Calculated properties

1. Y2SeS2(011) in Immm: r2SCAN surface formation energy 0.44 J/m²
2. Ta3Al2Si4(001) in C2: r2SCAN surface formation energy 2.22 J/m²
3. Cu2ZnCl4(100) in I-42m: r2SCAN surface formation energy 0.15 J/m²
4. NaAcS2 in R-3m, (0001) surface: r²SCAN+rVV10 (remark: may be polar) surface formation energy 1.19 J/m²